Calculated properties

| formula | symmetry | functional | result |
|---|---|---|---|
| Rb$_{4}$ZrTiBi$_{4}$ | No. 23 | hybrid DFT (HSE06) | bulk elastic modulus 15 GPa |
| SrAgBi | No. 187 | DFT (PBEsol) | bulk elastic modulus 42 GPa |
| Sr$_{2}$MnN$_{2}$O$_{8}$ | No. 12 | hybrid DFT (HSE06) | volume 13.4 A^3/atom |
| Au$_{4}$Ge | No. 125 | DFT (r2SCAN) | power reflection coefficient at 589 nm 71.95 %; RI at 589 nm 2.354; Im(ñ) at 589 nm 4.724; Im(ñ) at 193 nm 1.767 |